Simulation summary

Task: estimate the PBEsol on HSE06 geometries result for the (F_O–F_O) defect complex in cubic yttria (space group Ia3̄) (charge +1, spin 1/2, about C1 symmetry, nucleus: Y with 5 O at 2.21 to 2.35 Å and 1 F at 2.49 Å, 4.07 Å from the atom with the most spin, mean of 2 alike) (remark: this charge is never the stable one).
Answer: net spin on the atom (in its Voronoi cell) 0.121 electrons

Q: What does DD-PBE0 on HSE06 geometries give for the point defect K_Al in aluminum nitride (AlN) (charge -1, spin 1/2, about Cs symmetry, nucleus: Al with 4 N at 1.87 to 1.90 Å, 4.48 Å from the atom with the most spin, mean of 2 alike)?
A: The net spin on the atom (in its Voronoi cell) is 0.005 electrons.

Q: What does HSE give for the point defect Mo_Ti in rutile (titania) (charge 0, spin 1, about C2h symmetry, nucleus: Ti with 6 O at 1.93 to 1.98 Å, 3.58 Å from the atom with the most spin, mean of 2 alike)?
A: The net spin on the atom (in its Voronoi cell) is 0.024 electrons, the net s spin on the atom (in its PAW sphere) is 0.001 electrons, the net p spin on the atom (in its PAW sphere) is 0.001 electrons and the net d spin on the atom (in its PAW sphere) is 0.024 electrons.

Q: What does PBEsol on HSE06 geometries give for the (C_O–In_Hf) defect complex in monoclinic hafnia (space group P2₁/c) (charge 0, spin 1/2, on the O site with 3 Hf at a mean 2.08 Å, about C1 symmetry, nucleus: Hf with 7 O at 2.04 to 2.26 Å, 3.02 Å from the atom with the most spin)?
A: The net spin on the atom (in its Voronoi cell) is 0.013 electrons.

Task: estimate the PBEsol on HSE06 geometries result for the point defect Zn_Si in zinc-blende silicon carbide (3C polytype, charge +1, spin 3/2, about Td symmetry, nucleus: Si with 4 C at 1.88 to 1.89 Å, 4.64 Å from the atom with the most spin, mean of 12 alike).
Answer: net spin on the atom (in its Voronoi cell) 0.005 electrons

Q: What does r2SCAN on HSE06 geometries give for N on As's site next to S on As's site in zinc-blende GaAs (space group F-43m) (charge 0, spin 1/2, about Cs symmetry, nucleus: Ga with 1 N at 2.05 Å and 3 As at 2.48 to 2.51 Å, 3.38 Å from the atom with the most spin) (remark: this charge is never the stable one; probably depends on the cell's size)?
A: The net spin on the atom (in its Voronoi cell) is 0.038 electrons.

Q: What does HSE give for the (La_Zr–La_Zr) defect complex in zircon-type ZrSiO₄ (charge -1, spin 1/2, about Cs symmetry, nucleus: Si with 4 O at 1.60 to 1.62 Å, 1.62 Å from the atom with the most spin)?
A: The net spin on the atom (in its Voronoi cell) is -0.015 electrons, the net s spin on the atom (in its PAW sphere) is -0.003 electrons, the net p spin on the atom (in its PAW sphere) is -0.008 electrons and the net d spin on the atom (in its PAW sphere) is -0.004 electrons.

Task: estimate the DD-PBE0 on HSE06 geometries result for W on Ti's site in tetragonal SrTiO3 (space group I4/mcm) (charge +1, spin 1/2, about C1 symmetry, nucleus: Ti with 6 O at 1.89 to 2.00 Å, 3.92 Å from the atom with the most spin) (remark: some of the distortion may be the host's own).
Answer: net spin on the atom (in its Voronoi cell) 0.083 electrons

Q: What does r2SCAN on HSE06 geometries give for the (Bi_Si–V_Si) defect complex in silicon (Si) (charge +1, spin 1, about Cs symmetry, nucleus: Bi with 3 Si at 2.74 to 2.77 Å, part of the defect, 3.31 Å from the atom with the most spin) (remark: the ground state is unsure)?
A: The net spin on the atom (in its Voronoi cell) is 0.020 electrons.

Task: estimate the r2SCAN on HSE06 geometries result for the (C_N–Si_N) defect complex in β-silicon nitride (space group P6₃/m) (charge -1, spin 1/2, on the N site with 3 Si at a mean 1.73 Å and the N site with 3 Si at a mean 1.73 Å, about C1 symmetry, nucleus: C with 4 Si at 1.82 to 1.95 Å, part of the defect, 3.37 Å from the atom with the most spin) (remark: this charge is never the stable one).
Answer: net spin on the atom (in its Voronoi cell) 0.086 electrons

Q: What does DD-PBE0 on HSE06 geometries give for the (Ga_Hf–W_Hf) defect complex in HZO (HfZrO₄) (space group Pc) (polar orthorhombic phase, Hf and Zr in alternate (001) planes, charge 0, spin 1/2, about C1 symmetry, nucleus: Zr with 7 O at 2.02 to 2.32 Å, 3.46 Å from the atom with the most spin)?
A: The net spin on the atom (in its Voronoi cell) is 0.004 electrons.

Task: estimate the r2SCAN on HSE06 geometries result for Cl on O's site next to a vacancy of O in monoclinic ZrO2 (space group P21/c) (charge 0, spin 1/2, on the O site with 3 Zr at a mean 2.09 Å and the O site with 3 Zr at a mean 2.09 Å, about C1 symmetry, nucleus: Zr with 5 O at 2.11 to 2.34 Å and 1 Cl at 2.42 Å, with the most spin).
Answer: net spin on the atom (in its Voronoi cell) 0.454 electrons

Task: estimate the DD-PBE0 on HSE06 geometries result for Cu on the B site in c-BN (charge -1, spin 1/2, about Cs symmetry, nucleus: Cu with 4 N at 1.81 to 1.82 Å, part of the defect and with the most spin).
Answer: net spin on the atom (in its Voronoi cell) 0.599 electrons

Q: What does r2SCAN on HSE06 geometries give for the point defect Nb_Ga in gallium(III) phosphide (GaP) (charge +1, spin 1/2, about D2d symmetry, nucleus: Ga with 4 P at 2.35 to 2.41 Å, 3.88 Å from the atom with the most spin, mean of 4 alike)?
A: The net spin on the atom (in its Voronoi cell) is -0.001 electrons.

Q: What does HSE give for the (Hf_Al–V_Al) defect complex in alpha-aluminum oxide (charge -3, spin 1/2, about C1 symmetry, nucleus: Al with 6 O at 1.86 to 1.95 Å, part of the defect, 3.58 Å from the atom with the most spin)?
A: The net spin on the atom (in its Voronoi cell) is 0.001 electrons and the net s spin on the atom (in its PAW sphere) is 0.001 electrons.

Task: estimate the HSE result for the point defect Ag_Ge in germanium (Ge) (at the measured lattice, charge -2, spin 1/2, about Cs symmetry, nucleus: Ge with 4 Ge at 2.45 to 2.46 Å, 4.01 Å from the atom with the most spin, mean of 2 alike) (remark: probably depends on the cell's size; sensitive to the k-mesh).
Answer: net spin on the atom (in its Voronoi cell) 0.033 electrons, net s spin on the atom (in its PAW sphere) 0.003 electrons, net p spin on the atom (in its PAW sphere) 0.018 electrons and net d spin on the atom (in its PAW sphere) 0.001 electrons